Computed values

1. P at the Rh(111)/α-quartz SiO₂(0001) coincidence interface with O-terminated SiO₂, most stable site, one solute atom per 0.81 nm², matched at 13:4 surface cells, rotated by 13.9°, SiO2 strained by -1.5% and -1.5%: r2SCAN (remark: an idealized interface, with no sites tried inside the SiO2; a lower, rearranged form isn't counted) shortest P-O distance from the solute 1.59 angstrom, shortest P-Rh distance from the solute 2.14 angstrom, Bader charge of the P solute 1.88 e, phosphorus solute atomic volume from Voronoi analysis 9.9 Å^3